Calculated properties

| Formula | Case | Functional | Remark | Core-level F 1s binding energy (from the vacuum level of the adsorbate-free surface, calibrated to one measured line) [eV] |
|---|---|---|---|---|
| monoclinic HfO₂ (1̄11) surface after fluorination (18.3 × 10¹⁴ F atoms/cm²) | surface F atom (bonded to 2 Hf; 3.3 Å below the adsorbate-free surface's top heavy atom) beside adsorbed atomic O, surface concentration Γ = 0.76 nm⁻² | PBEsol ΔSCF on r²SCAN+rVV10 geometries | its lab check passed, but had no case like this; the surface is metastable, as it has a lower form; a bond of the surface opens | 692.91 |